Crystal; Case; Method; Σq_Bader over the original adsorbate atoms [e]; Work function shift upon adsorption [eV]
Cl₂ adsorbed on the clean Pd(111) surface; coverage 0.95 per nm², reacted: split into 2 × Cl (on Pd), 1 Cl-Cl bond opened; r2SCAN+rVV10; -0.80; 0.12